ZnInGaO4 (IGZO) (R3m), Sc incorporated on the Ga sublattice (ScGa), ordered model, neutral, 1e20 defects/cm³, averaged over directions by PBEsol (partly with r²SCAN force constants) + T-matrix and Boltzmann transport (remark: the same calculation in r2SCAN missed its lab check; the real, disordered material conducts heat much less well) => lattice thermal conductivity κ_L at room temperature for a boundary mean free path of 20 nm 5.36 W/m·K, lattice thermal conductivity κ_L at room temperature for a boundary mean free path of 100 nm 9.59 W/m·K, lattice thermal conductivity κ_L at room temperature for a boundary mean free path of 1000 nm 16.3 W/m·K